| Crystal | Case | Functional | Remark | Result |
|---|---|---|---|---|
| a-In-Zn-O (cation ratio In:Zn = 1:5) | O atom (neighbours Zn at 1.94 Å (which has 4 O), Zn at 2.04 Å (4 O), Zn at 2.05 Å (5 O), In at 2.06 Å (5 O)), quenched sample no. 4, free of defects, convolved with a 1 eV broadening function, energies calibrated on the observed peak of ZnO | LAK with a full core hole on r2SCAN geometries | such values missed their lab check; a learned potential made the glass | photon energy at which the O K-edge absorption cross section first reaches 0.25 Mb 531.50 eV; O K-edge XAS centroid (528–548 eV) 538.57 eV; O K-edge XAS peak position (1st of 2 peaks) 535.1 eV; position of the 2nd of 2 oxygen K-edge absorption peaks 540.8 eV |
| a-In-Ga-O (cation ratio In:Ga = 1:2) | O atom (neighbours Ga at 1.85 Å (which has 4 O), Ga at 1.90 Å (5 O), In at 2.13 Å (6 O)), quenched sample no. 6, free of defects, convolved with a 1 eV broadening function, energies calibrated on the observed peak of ZnO | LAK with a full core hole on r2SCAN geometries | such values missed their lab check; a learned potential made the glass | photon energy at which the O K-edge absorption cross section first reaches 0.25 Mb 532.46 eV; O K-edge XAS centroid (528–548 eV) 538.66 eV; O K-edge XAS peak position (1st of 3 peaks) 534.3 eV; position of the 2nd of 3 oxygen K-edge absorption peaks 538.9 eV; E$_{peak}$ (O K-edge absorption, peak 3 of 3) 541.4 eV |
| amorphous oxide with a metal composition of In:Ga:Zn = 2:2:1 | O atom (of a hydroxyl; neighbours Zn at 2.02 Å (which has 4 O), Ga at 2.03 Å (5 O), In at 2.30 Å (6 O); H at 0.971 Å; 0.97 Å from the defect) at interstitial H (charge +1; as a hydroxyl; nearest metals Ga at 2.4 Å, In at 2.5 Å, Ga at 2.5 Å, Zn at 2.6 Å and Ga at 2.9 Å), broadening = 1 eV, energy calibrated to expt. ZnO peak | LAK with a full core hole on r2SCAN geometries | such values missed their lab check; a learned potential made the glass | photon energy at which the O K-edge absorption cross section first reaches 0.25 Mb 534.13 eV; O K-edge XAS centroid (528–548 eV) 539.32 eV; O K-edge XAS peak position (1st of 4 peaks) 536.4 eV; position of the 2nd of 4 oxygen K-edge absorption peaks 540.2 eV; E$_{peak}$ (O K-edge absorption, peak 3 of 4) 543.5 eV; X-ray absorption peak energy E$_p$ (O K edge, 4th of 4 peaks) 547.2 eV |
| a-Ga-Zn-O (cation ratio Ga:Zn = 1:2) | O atom (neighbours Ga at 1.86 Å (which has 4 O), Zn at 2.02 Å (3 O), Zn at 2.03 Å (5 O), Zn at 2.15 Å (4 O); 2.67 Å from the defect) at an O vacancy (charge 0; the missing O was bonded to 1 Ga and 3 Zn; nearest metals Zn at 1.5 Å, Ga at 1.7 Å, Zn at 2.2 Å, Zn at 2.2 Å and Zn at 3.3 Å), broadening = 1 eV, energy calibrated to expt. ZnO peak | r2SCAN with a full core hole | such values missed their lab check; a learned potential made the glass | photon energy at which the O K-edge absorption cross section first reaches 0.25 Mb 531.78 eV; O K-edge XAS centroid (528–548 eV) 538.63 eV; O K-edge XAS peak position (1st of 3 peaks) 534.2 eV; position of the 2nd of 3 oxygen K-edge absorption peaks 535.7 eV; E$_{peak}$ (O K-edge absorption, peak 3 of 3) 537.9 eV |
| InGaZnO$_4$ quenched into the amorphous state at 270 K ps⁻¹ | mean spectrum of 64 random O atoms, no defects, spectrum broadened by 1 eV and calibrated in energy to the experimental ZnO peak | r2SCAN with a full core hole | such values missed their lab check; a learned potential made the glass | photon energy at which the O K-edge absorption cross section first reaches 0.25 Mb 531.92 eV; O K-edge XAS centroid (528–548 eV) 538.50 eV; X-ray energy at which the O K-edge absorption has its only peak 534.3 eV |
| a-In-Zn-O (cation ratio In:Zn = 1:2) | O atom (neighbours Zn at 1.97 Å (which has 4 O), Zn at 2.05 Å (4 O), Zn at 2.07 Å (5 O), In at 2.10 Å (6 O)), quenched sample no. 5, free of defects, convolved with a 1 eV broadening function, energies calibrated on the observed peak of ZnO | r2SCAN with a full core hole | such values missed their lab check; a learned potential made the glass | photon energy at which the O K-edge absorption cross section first reaches 0.25 Mb 532.17 eV; O K-edge XAS centroid (528–548 eV) 538.51 eV; O K-edge XAS peak position (1st of 3 peaks) 534.1 eV; position of the 2nd of 3 oxygen K-edge absorption peaks 537.0 eV; E$_{peak}$ (O K-edge absorption, peak 3 of 3) 547.0 eV |
| amorphous oxide with a metal composition of In:Ga:Zn = 3:2:1 | O atom (neighbours Ga at 1.83 Å (which has 4 O), Zn at 1.94 Å (4 O), In at 2.35 Å (6 O), In at 2.50 Å (6 O); 2.53 Å from the defect) at an O vacancy (charge +2; the missing O was bonded to 2 In and 1 Ga; nearest metals Ga at 2.3 Å, In at 2.5 Å, In at 2.6 Å, Zn at 2.9 Å and In at 3.1 Å), broadening = 1 eV, energy calibrated to expt. ZnO peak | LAK with a full core hole on r2SCAN geometries | such values missed their lab check; a learned potential made the glass | photon energy at which the O K-edge absorption cross section first reaches 0.25 Mb 531.88 eV; O K-edge XAS centroid (528–548 eV) 538.33 eV; O K-edge XAS peak position (1st of 2 peaks) 534.0 eV; position of the 2nd of 2 oxygen K-edge absorption peaks 546.2 eV |
| a-Ga-Zn-O (cation ratio Ga:Zn = 1:1) | O atom (neighbours Ga at 1.91 Å (which has 5 O), Zn at 1.98 Å (4 O), Zn at 2.00 Å (5 O), Zn at 2.02 Å (4 O)), quenched sample no. 8, free of defects, convolved with a 1 eV broadening function, energies calibrated on the observed peak of ZnO | r2SCAN with a full core hole | such values missed their lab check; a learned potential made the glass | photon energy at which the O K-edge absorption cross section first reaches 0.25 Mb 532.37 eV; O K-edge XAS centroid (528–548 eV) 538.89 eV; O K-edge XAS peak position (1st of 3 peaks) 535.8 eV; position of the 2nd of 3 oxygen K-edge absorption peaks 537.6 eV; E$_{peak}$ (O K-edge absorption, peak 3 of 3) 541.3 eV |